Simulation summary

With r²SCAN+rVV10, we obtain for cubic perovskite CsCaBr₃ a G of 13.7 GPa, a modulus of elasticity of 34.7 GPa, a Poisson coefficient of 0.26, a mass per unit volume of 3.79 g cm⁻³, a bulk modulus under hydrostatic loading of 24.4 GPa and a universal anisotropy index A^U of 0.93. Measurements on CsCaBr3 (Pm-3m) find a density of 3.72 g/cm³ (Eu2+-doped).

With r2SCAN meta-GGA, we obtain for YGa2 (space group P6/mmm) a G of 63.4 GPa, a modulus of elasticity of 151 GPa, a Poisson coefficient of 0.19, a mass per unit volume of 6.07 g cm⁻³, a bulk modulus under hydrostatic loading of 79.7 GPa and a universal anisotropy index A^U of 0.16.

With r2SCAN meta-GGA, we obtain for tetragonal BaScNi₄P₄ (space group P4/mmm) a G of 52.7 GPa, a modulus of elasticity of 136 GPa, a Poisson coefficient of 0.29, a mass per unit volume of 5.78 g cm⁻³, a bulk modulus under hydrostatic loading of 109 GPa and a universal anisotropy index A^U of 0.57.

Calculations on tetragonal PdCuAu (space group I4mm) with r2SCAN meta-GGA yield a G of 40.3 GPa, a modulus of elasticity of 112 GPa, a Poisson coefficient of 0.39, a mass per unit volume of 13.9 g cm⁻³, a bulk modulus under hydrostatic loading of 168 GPa and a universal anisotropy index A^U of 5.3.

Calculations on monoclinic Hf₂TiPd₄P₄ (space group Pm) with r2SCAN meta-GGA yield a G of 68.9 GPa, a modulus of elasticity of 180 GPa, a Poisson coefficient of 0.31, a mass per unit volume of 8.95 g cm⁻³, a bulk modulus under hydrostatic loading of 153 GPa and a universal anisotropy index A^U of 0.26.

Calculations on tetragonal Y₅CuZn₄ (space group P4/mmm) with r2SCAN meta-GGA yield a G of 36.6 GPa, a modulus of elasticity of 92.8 GPa, a Poisson coefficient of 0.27, a mass per unit volume of 5.74 g cm⁻³, a bulk modulus under hydrostatic loading of 67.0 GPa and a universal anisotropy index A^U of 0.31.

Calculations on cubic MgTiPtGa (space group F-43m) with r2SCAN meta-GGA yield a G of 32.5 GPa, a modulus of elasticity of 90.0 GPa, a Poisson coefficient of 0.39, a mass per unit volume of 8.79 g cm⁻³, a bulk modulus under hydrostatic loading of 132 GPa and a universal anisotropy index A^U of 8.5.

With r2SCAN meta-GGA, we obtain for tetragonal Ta₃MoFe₂ (space group P4/mmm) a G of 77.1 GPa, a modulus of elasticity of 207 GPa, a Poisson coefficient of 0.34, a mass per unit volume of 13.7 g cm⁻³, a bulk modulus under hydrostatic loading of 219 GPa and a universal anisotropy index A^U of 0.55.

Calculations on rhombohedral Sr₉Ni₇O₂₁ (space group R-3c) with r²SCAN+U yield a G of 61.3 GPa, a modulus of elasticity of 157 GPa, a Poisson coefficient of 0.28, a mass per unit volume of 5.49 g cm⁻³, a bulk modulus under hydrostatic loading of 115 GPa and a universal anisotropy index A^U of 0.26.

Calculations on tetragonal CaFeIrP₂ (space group I-4m2) with r2SCAN meta-GGA yield a G of 54.6 GPa, a modulus of elasticity of 135 GPa, a Poisson coefficient of 0.23, a mass per unit volume of 7.41 g cm⁻³, a bulk modulus under hydrostatic loading of 75.5 GPa and a universal anisotropy index A^U of 1.4.

Calculations on rhombohedral Sr₃Mg₂In₇ (space group R-3m) with r2SCAN meta-GGA yield a G of 22.1 GPa, a modulus of elasticity of 56.1 GPa, a Poisson coefficient of 0.27, a mass per unit volume of 5.53 g cm⁻³, a bulk modulus under hydrostatic loading of 40.6 GPa and a universal anisotropy index A^U of 0.03.

Calculations on orthorhombic ZnRhSnS₄ (space group Imma) with r2SCAN meta-GGA yield a G of 30.4 GPa, a modulus of elasticity of 81.4 GPa, a Poisson coefficient of 0.34, a mass per unit volume of 5.03 g cm⁻³, a bulk modulus under hydrostatic loading of 84.2 GPa and a universal anisotropy index A^U of 1.1.